Simulation summary

At the transition-state theory on ωB97M-V//r2SCAN+rVV10 level, Mo(C6H6)2 adsorbed on amorphous SiO₂ surface bearing 4.1 OH groups per nm² (1.45 nm² cell) (remark: not checked against measurements; a structure isn't fully relaxed; one patch of a glass that a learned potential made; the slab has a lower form) shows an Arrhenius activation energy for molecular desorption (250 °C) of 1.00 eV, a common logarithm of k_des in s⁻¹ for the molecularly adsorbed species leaving intact at 150 °C of 4.8, a common logarithm of k_des in s⁻¹ for the molecularly adsorbed species leaving intact at 250 °C of 7.1, a common logarithm of k_des in s⁻¹ for the molecularly adsorbed species leaving intact at 350 °C of 8.6 and a common logarithm of k_des in s⁻¹ for the molecularly adsorbed species leaving intact at 450 °C of 9.7. At the transition-state theory on rev-vdW-DF2//r2SCAN+rVV10 level, bis(ethylcyclopentadienyl)ruthenium adsorbed on a full inhibitor layer of (dimethylamino)trimethylsilane (bound by SiMe3(NMe2) + H* → SiC3H9* + C2H7N; 2.7 per nm²) on amorphous Al2O3 with 7.2 OH per nm² (1.11 nm² cell) (remark: not checked against measurements; one patch of a glass that a learned potential made; the slab has a lower form; with estimated vibrations) shows an Arrhenius activation energy for molecular desorption (250 °C) of 0.60 eV, a common logarithm of k_des in s⁻¹ for the molecularly adsorbed species leaving intact at 150 °C of 11.1 and a common logarithm of k_des in s⁻¹ for the molecularly adsorbed species leaving intact at 250 °C of 12.5. At the transition-state theory on rev-vdW-DF2//r2SCAN+rVV10 level, 1-octanethiol adsorbed on pristine Cu(111) (1.48 nm² cell) (remark: this method missed its lab check on desorption) shows an Arrhenius activation energy for molecular desorption (250 °C) of 1.25 eV, a common logarithm of k_des in s⁻¹ for the molecularly adsorbed species leaving intact at 150 °C of 4.2, a common logarithm of k_des in s⁻¹ for the molecularly adsorbed species leaving intact at 250 °C of 7.0, a common logarithm of k_des in s⁻¹ for the molecularly adsorbed species leaving intact at 350 °C of 9.0 and a common logarithm of k_des in s⁻¹ for the molecularly adsorbed species leaving intact at 450 °C of 10.3. At the transition-state theory on r2SCAN+rVV10 level, (cyclopentadienyl)trimethoxohafnium adsorbed on a full inhibitor layer of bis(dimethylamino)dimethylsilane (bound by SiMe2(NMe2)2 → SiC6H17N2* + ½ H2; 1.9 per nm²) on pristine Ru(0001) (1.57 nm² cell) (remark: not checked against measurements; with estimated vibrations) shows an Arrhenius activation energy for molecular desorption (250 °C) of 0.66 eV, a log10 of the desorption prefactor of the molecularly adsorbed species in s⁻¹ at 250 °C of 18.3, a common logarithm of k_des in s⁻¹ for the molecularly adsorbed species leaving intact at 150 °C of 10.4, a common logarithm of k_des in s⁻¹ for the molecularly adsorbed species leaving intact at 250 °C of 11.9 and a common logarithm of k_des in s⁻¹ for the molecularly adsorbed species leaving intact at 350 °C of 13.0. According to transition-state theory on r2SCAN+rVV10, Mo(CO)6 adsorbed on a full inhibitor layer of benzotriazole (bound by benzotriazole → C6H5N3*; 2.0 per nm²) on pristine Mo(110) (1.54 nm² cell) (remark: not checked against measurements; with estimated vibrations) has an Arrhenius activation energy for molecular desorption (250 °C) of 0.52 eV, a log10 of the desorption prefactor of the molecularly adsorbed species in s⁻¹ at 250 °C of 16.4, a common logarithm of k_des in s⁻¹ for the molecularly adsorbed species leaving intact at 150 °C of 10.3, a common logarithm of k_des in s⁻¹ for the molecularly adsorbed species leaving intact at 250 °C of 11.5 and a common logarithm of k_des in s⁻¹ for the molecularly adsorbed species leaving intact at 350 °C of 12.2. At the transition-state theory on rev-vdW-DF2//r2SCAN+rVV10 level, tetrakis(dimethylamido)titanium adsorbed on non-crystalline Si₃N₄ with 4.3 surface NH₂ and 4.3 surface NH per square nanometer (1.16 nm² cell) (remark: not checked against measurements; one patch of a glass that a learned potential made; the slab has a lower form) shows an Arrhenius activation energy for molecular desorption (250 °C) of 0.72 eV, a common logarithm of k_des in s⁻¹ for the molecularly adsorbed species leaving intact at 150 °C of 9.8, a common logarithm of k_des in s⁻¹ for the molecularly adsorbed species leaving intact at 250 °C of 11.5 and a common logarithm of k_des in s⁻¹ for the molecularly adsorbed species leaving intact at 350 °C of 12.6. According to transition-state theory on optB88-vdW//r2SCAN+rVV10, bis(cyclopentadienyl)dihydridomolybdenum adsorbed on a full inhibitor layer of bis(dimethylamino)dimethylsilane (bound by SiMe2(NMe2)2 → SiC4H12N* + C2H6N*; 1.1 per nm²), less one molecule per cell, on clean TiN (100) facet (1.78 nm² cell) (remark: not checked against measurements; with estimated vibrations) has an Arrhenius activation energy for molecular desorption (250 °C) of 2.00 eV, a common logarithm of k_des in s⁻¹ for the molecularly adsorbed species leaving intact at 150 °C of -5.9, a common logarithm of k_des in s⁻¹ for the molecularly adsorbed species leaving intact at 250 °C of -1.4 and a common logarithm of k_des in s⁻¹ for the molecularly adsorbed species leaving intact at 350 °C of 1.7. According to transition-state theory on HSE06-D3(BJ)//r2SCAN+rVV10, bis(ethylcyclopentadienyl)ruthenium adsorbed on amorphous TiO₂ surface bearing 4.1 OH groups per nm² (1.46 nm² cell) (remark: not checked against measurements; one patch of a glass that a learned potential made) has an Arrhenius activation energy for molecular desorption (250 °C) of 1.36 eV, a common logarithm of k_des in s⁻¹ for the molecularly adsorbed species leaving intact at 150 °C of 1.3, a common logarithm of k_des in s⁻¹ for the molecularly adsorbed species leaving intact at 250 °C of 4.4, a common logarithm of k_des in s⁻¹ for the molecularly adsorbed species leaving intact at 350 °C of 6.5 and a common logarithm of k_des in s⁻¹ for the molecularly adsorbed species leaving intact at 450 °C of 8.0. According to transition-state theory on optB88-vdW//r2SCAN+rVV10, H2O adsorbed on a full inhibitor layer of hexafluoroacetylacetone (enol) (bound by Hhfac → C5HO2F6* + ½ H2; 2.0 per nm²) on pristine W(110) (1.48 nm² cell) (remark: r2SCAN+rVV10 missed its lab check on layers' densities and losses) has an Arrhenius activation energy for molecular desorption (250 °C) of 0.92 eV, a common logarithm of k_des in s⁻¹ for the molecularly adsorbed species leaving intact at 150 °C of 5.2, a common logarithm of k_des in s⁻¹ for the molecularly adsorbed species leaving intact at 250 °C of 7.3, a common logarithm of k_des in s⁻¹ for the molecularly adsorbed species leaving intact at 350 °C of 8.7 and a common logarithm of k_des in s⁻¹ for the molecularly adsorbed species leaving intact at 450 °C of 9.7. According to transition-state theory on rev-vdW-DF2//r2SCAN+rVV10, methoxo(methyl)bis(methylcyclopentadienyl)hafnium adsorbed on a full inhibitor layer of trimethoxy(propyl)silane (bound by Si(nPr)(OMe)3 + H* → SiC5H13O2* + CH4O; 2.5 per nm²), less one molecule per cell, on amorphous HfO₂ surface bearing 6.7 OH groups per nm² (1.19 nm² cell) (remark: not checked against measurements; one patch of a glass that a learned potential made; with estimated vibrations) has an Arrhenius activation energy for molecular desorption (250 °C) of 0.86 eV, a common logarithm of k_des in s⁻¹ for the molecularly adsorbed species leaving intact at 150 °C of 8.5, a common logarithm of k_des in s⁻¹ for the molecularly adsorbed species leaving intact at 250 °C of 10.5 and a common logarithm of k_des in s⁻¹ for the molecularly adsorbed species leaving intact at 350 °C of 11.8. According to transition-state theory on HSE06-D3(BJ)//r2SCAN+rVV10, bis(tert-butylimido)bis(dimethylamido)molybdenum adsorbed on amorphous Ta₂O₅ surface bearing 4.7 OH groups per nm² (1.27 nm² cell) (remark: not checked against measurements; a lower, reacted state exists; crowded by its periodic images; one patch of a glass that a learned potential made; the slab has a lower form) has an Arrhenius activation energy for molecular desorption (250 °C) of 1.92 eV, a common logarithm of k_des in s⁻¹ for the molecularly adsorbed species leaving intact at 150 °C of -1.0, a common logarithm of k_des in s⁻¹ for the molecularly adsorbed species leaving intact at 250 °C of 3.3, a common logarithm of k_des in s⁻¹ for the molecularly adsorbed species leaving intact at 350 °C of 6.3 and a common logarithm of k_des in s⁻¹ for the molecularly adsorbed species leaving intact at 450 °C of 8.4.